Simulation summary

Calculations on the reaction HBpin → C6H12BO2* + H* (by C-H scission; HBpin = pinacolborane) on W (110), bare (simulation cell cross-section 1.13 nm²) with RPBE//r2SCAN+rVV10 (remark: not checked against measurements) yield a reaction energy (from the separated reactants to the adsorbed products) of -0.50 eV.

With RPBE//rev-vdW-DF2, we obtain for (CH<sub>3</sub>)<sub>3</sub>CNH<sub>2</sub>(a) → CH<sub>3</sub>C(CH<sub>2</sub>)(CH<sub>3</sub>)NH<sub>2</sub>(a) + H(a) on the Rh(111) facet (remark: not checked against measurements) a reaction energy (each species adsorbed separately) of 0.28 eV.

With rev-vdW-DF2, we obtain for cyclo[C(C(C)(CH<sub>3</sub>))CHCHC(CH)CHCH]* + O* → cyclo[C(C(C)(CH<sub>3</sub>))CHCHC(C)CHCH]* + OH* on Ru(10-11) (remark: not checked against measurements) a reaction energy (each species adsorbed separately) of 0.39 eV.

Calculations on the decomposition of adsorbed MoO(OH)Cl<sub>2</sub> to adsorbed MoOCl<sub>2</sub> and OH over the Mo/N-terminated (001) surface of β-Mo<sub>2</sub>N with optB88-vdW//rev-vdW-DF2 (remark: this method puts whole depositions too far uphill) yield a reaction energy (each species adsorbed separately) of 0.83 eV.